Computed values

According to r2SCAN on HSE06 geometries, C on Si's site next to N on C's site in 3C-SiC (space group F-43m) (3C polytype, charge 0, spin 1/2, about C3v symmetry, nucleus: C with 3 C at 1.56 Å, part of the defect and with the most spin) has a ∫(ρ↑ − ρ↓) dV over the atom's Voronoi cell of 0.431 electrons.

According to DD-PBE0 on HSE06 geometries, Mg on Hf's site next to Ta on Hf's site in HfO2 (space group Pca21) (charge -2, spin 1/2, about C1 symmetry, nucleus: Hf with 7 O at 2.05 to 2.25 Å, 3.56 Å from the atom with the most spin) (remark: the electron may be partly the host's own) has a ∫(ρ↑ − ρ↓) dV over the atom's Voronoi cell of 0.003 electrons.

According to r2SCAN on HSE06 geometries, the (H_i + Ti_Al) complex in 2H-AlN (charge +1, spin 1/2, about Cs symmetry, nucleus: Ti with 4 N at 1.94 to 2.14 Å, part of the defect and with the most spin) (remark: this charge is never the stable one) has a ∫(ρ↑ − ρ↓) dV over the atom's Voronoi cell of 0.866 electrons.

At the DD-PBE0 on HSE06 geometries level, the (Y_Zr + Y_Zr) complex in zircon (ZrSiO4) (charge -1, spin 1/2, about Cs symmetry, nucleus: Y with 8 O at 2.17 to 2.39 Å, part of the defect, 2.34 Å from the atom with the most spin) shows a ∫(ρ↑ − ρ↓) dV over the atom's Voronoi cell of -0.004 electrons.

According to PBEsol on HSE06 geometries, the (In_Sn + In_Sn) complex in rutile SnO2 (charge 0, spin 1, about Cs symmetry, nucleus: Sn with 6 O at 2.05 to 2.08 Å, 7.4 Å from the atom with the most spin, mean of 2 alike) (remark: not a gapped ground state in this method) has a ∫(ρ↑ − ρ↓) dV over the atom's Voronoi cell of -0.001 electrons.

At the r2SCAN on HSE06 geometries level, the (V_O + S_O) complex in α-quartz SiO2 (charge +1, spin 1/2, about C1 symmetry, nucleus: Si with 4 O at 1.58 to 1.81 Å, part of the defect, 4.5 Å from the atom with the most spin) (remark: this charge is never the stable one) shows a ∫(ρ↑ − ρ↓) dV over the atom's Voronoi cell of 0.001 electrons.

According to r2SCAN on HSE06 geometries, interstitial vanadium in zinc-blende Si0.5Ge0.5 (space group F-43m) (an ordered alloy, charge +2, spin 3/2, about Td symmetry, nucleus: Si with 4 Ge at 2.39 to 2.47 Å and 1 V at 2.51 Å, 2.51 Å from the atom with the most spin, mean of 4 alike) has a ∫(ρ↑ − ρ↓) dV over the atom's Voronoi cell of 0.018 electrons.

At the r2SCAN on HSE06 geometries level, C on O's site next to F on O's site in α-Al2O3 (space group R-3c) (charge +1, spin 1, about C1 symmetry, nucleus: Al with 5 O at 1.82 to 2.09 Å and 1 C at 2.10 Å, 2.1 Å from the atom with the most spin) (remark: the ground state is unsure) shows a ∫(ρ↑ − ρ↓) dV over the atom's Voronoi cell of 0.049 electrons.